Simulation summary

Task: estimate the r2SCAN result for tetragonal Sc4CON2 (I4/mmm, tetragonal).
Answer: mean Bader basin volume (Sc) 8.9 Å³, mean Bader basin volume (C) 15.8 Å³, mean Bader basin volume (O) 12.7 Å³ and mean Bader basin volume (N) 14.5 Å³

Q: What does r2SCAN give for orthorhombic Rh4Zr3Sc (Pmmm, orthorhombic)?
A: The mean Bader basin volume (Sc) is 10.3 Å³, the mean Bader basin volume (Zr) is 13.5 Å³ and the mean Bader basin volume (Rh) is 22.2 Å³.